{"compound": "rock-salt InAs", "space_group": "Fm-3m", "system": "Br substituting for As, 1 in 16", "method": "HSE06 hybrid DFT", "remark": "doubtful", "electronic DOS in a window of about ±0.4 eV centered on the Fermi energy [states/eV per atom]": 0.418}
{"compound": "Sn7Ge6Si3", "space_group": "Pm", "system": "neutral Sn-on-Si antisite (site 1 of 3), 32-atom cell", "method": "r2SCAN+rVV10", "calculated HOMO-LUMO gap [eV]": 0.000}